| formula | space group | case | method | remark | result |
|---|---|---|---|---|---|
| ordered CdS0.2Te0.8 | R3m, rhombohedral | - | LDA | - | lattice constant a 4.453 Å; lattice constant c 54.51 Å |
| CdCl2-type CoCl2 | - | free-standing 2D crystal, 4-layer | LDA (VWN) | - | net magnetic moment 1.00 μB per atom |
| molybdenum selenide (MoSe2) | P21/m, monoclinic | free-standing 2D crystal, 1-layer slab | rev-vdW-DF2 | - | formation energy -0.50 eV per atom |
| AlB3N2P2 | Cm, monoclinic | - | PBE+D3(BJ) | - | mean electron effective mass 0.76 electron masses |
| HfTi2CN2 | Immm, orthorhombic | bismuth atom occupying a titanium lattice site, x_Bi = 25% | PBEsol | - | density of states within about 0.4 eV of the Fermi level 0.360 states/eV per atom |
| As2S3 | P-1, triclinic | free-standing 2D crystal, 1-layer slab | PET-OMAD-S+D3(BJ) (machine-learned potential) | - | cleavage energy 0.53 J/m² |
| ordered HfSn0.5Si0.5O4 | I-4m2, tetragonal | - | r2SCAN | doubtful | hole mass (harmonic mean over directions) 3.717 m_e |
| HfTiN2 | P-6m2 | (11-20) surface, 4.6 Å film | PBE | - | work function 3.68 eV |
| Cu2CdSnTe4 | I-42m | Pd substituting for Cu, 1 in 8 | PBEsol | - | lattice constant a 6.218 Å; lattice constant c 12.31 Å; mean distance from the doped site to its 4 nearest neighbours 2.607 Å; change in volume per atom 0.417 % |
| (1 1 0) cubic BiNa3 surface | - | 13.4 Å thick film | PBEsol+D3(BJ) | doubtful: it includes the strain energy of another functional's geometry | surface energy 0.62 J/m² |
| tungsten rhenium boride (WReB) | Fmmm, orthorhombic | - | PBE | - | volume 12.0 Å³ per atom |
| platinum nickel silicide (Pt5NiSi3) | Amm2, orthorhombic | (0 1 0) facet, 11.3 Å thick film | r2SCAN | - | density of states within about 0.2 eV of the Fermi level 0.250 states/eV per atom |
| (1 1 0) intermetallic ScZrGa2 surface | Pmmm, orthorhombic | 9.6 Å thick film | PBEsol | - | density of states within about 0.2 eV of the Fermi level 0.893 states/eV per atom |
| HfSSe | C2/m, monoclinic | free-standing 2D crystal, 3-layer | LDA | - | calculated band gap 0.52 eV |
| (1 0 0) intermetallic Hf2Pd surface | I4/mmm, tetragonal | 8.2 Å thick film | PBEsol | - | density of states within about 0.2 eV of the Fermi level 0.792 states/eV per atom |
| Bi4Te3Se3 | - | neutral Te-on-Se antisite (3-fold site) in a sheet, 20-atom cell | PBE | doubtful | ionization potential 5.61 eV |